First-principles data

1. Ge₃N₄ [I-43d, No. 220], C substituting for N (CN), sublattice concentration 1/16: DFT-PBEsol total spin magnetic moment of the cell 0.999 Bohr magnetons, largest single-site spin moment (m_max) 0.355 Bohr magnetons
2. ordered Ge₀.₅Si₂.₅N₄ [R-3m, No. 166], C substituting for N (CN) (next to 4 Si), sublattice concentration 1/16: DFT-r2SCAN total spin magnetic moment of the cell 0.999 Bohr magnetons, largest single-site spin moment (m_max) 0.345 Bohr magnetons
3. TiPN3 [Amm2], O substituting for N (next to 1 P), 1 in 18: DFT-r2SCAN (remark: doubtful) total spin magnetic moment of the cell 0.333 Bohr magnetons, largest single-site spin moment (m_max) 0.058 Bohr magnetons
4. Mg₂Cd₂Se₃Te [P3m1, No. 156], neutral Cd vacancy (VCd) (next to 4 Se), 32-atom simulation cell: DFT (LDA) (remark: doubtful) total spin magnetic moment of the cell 0.341 Bohr magnetons, largest single-site spin moment (m_max) 0.045 Bohr magnetons